DFT results

compound & case & method & remark & (+2/0) charge transition level above the VBM of amorphous In$_3$GaZn$_2$O$_8$ [eV] \\
\hline
V_O defect in the interface region of a-Al$_2$O$_3$ on a-In$_3$GaZn$_2$O$_8$ & z = 6.8 Å into a-In$_3$GaZn$_2$O$_8$ (z = 0 at interface 1), bonding neighbors: 1 Ga, 1 In, 2 Zn & HISS & one site in one model; the glass itself may hold the carrier; includes a wider rearrangement of the stack; not converged with the cell's size; an unsure charge correction; a lower structure may be missing; the same calculation in HSE06 missed its lab check & 2.87 \\
V_O defect in the interface region of a-HfO$_2$ on a-In$_3$GaZn$_2$O$_8$ & z = 6.4 Å into a-In$_3$GaZn$_2$O$_8$ (z = 0 at interface 1), bonding neighbors: 1 Ga, 2 In, 1 Zn & HISS & one site in one model; one charge is only metastable; the glass itself may hold the carrier; a lower structure may be missing; the same calculation in HSE06 missed its lab check & 3.53 \\